First-principles data

1. GST225 (Cm, #8), +1.2% uniaxial strain parallel to [010]: SevenNet-0 (machine-learned potential) elastic strain energy 1.317 meV atom⁻¹, uniaxial stress σ (positive in tension) 1.077 GPa
2. ordered Sn0.4Ge0.6 (R-3m, #166), +1.6% equibiaxial strain in (0001), other strain components zero: GFN1-xTB (tight binding) elastic strain energy 6.169 meV atom⁻¹, mean in-plane stress σ_∥ (positive = tensile) 2.155 GPa
3. Sc3InN4 (P-43m), +1% biaxial strain in the (111) plane, other dimensions held: PET-OMat-S+D3(BJ) (machine-learned potential) elastic strain energy 2.897 meV atom⁻¹, mean in-plane stress σ_∥ (positive = tensile) 3.075 GPa
4. GeSiO4 (I-4), +2% uniaxial strain along [001], other dimensions held: DFT (PBEsol) elastic strain energy 0.891 meV atom⁻¹, uniaxial stress σ (positive in tension) 1.322 GPa